Computed values

monoclinic C6H14N8O4S2 (C2/c, no. 15) / r²SCAN+rVV10 / mean Bader charge on carbon atoms 1.47 e / mean Bader charge on hydrogen atoms 0.51 e / mean Bader charge on oxygen atoms -1.29 e / mean Bader charge on nitrogen atoms -1.34 e / mean Bader charge on sulfur atoms -0.03 e
monoclinic HAsTeO5 (P21/c, no. 14) / r²SCAN+rVV10 / bulk modulus B 40 GPa